According to DFT-r2SCAN, Mg<sub>2</sub>Pd<sub>5</sub>Cu (space group Pbam) has a worst-axis resistivity scaling figure of merit ρ<sub>0</sub> × λ of 16.0 ×10⁻¹⁶ Ω m².
At the r²SCAN+rVV10 level, PbAcAgS<sub>3</sub> (space group P2<sub>1</sub>/m) shows an Ag-site V<sub>zz</sub> of 3.88 ×10²¹ V/m², a (V<sub>xx</sub> − V<sub>yy</sub>)/V<sub>zz</sub> at the Ag site of 0.56, a Pb-site V<sub>zz</sub> of -12.3 ×10²¹ V/m², a (V<sub>xx</sub> − V<sub>yy</sub>)/V<sub>zz</sub> at the Pb site of 0.07, an Ac-site V<sub>zz</sub> of -12.5 ×10²¹ V/m² and a (V<sub>xx</sub> − V<sub>yy</sub>)/V<sub>zz</sub> at the Ac site of 0.90.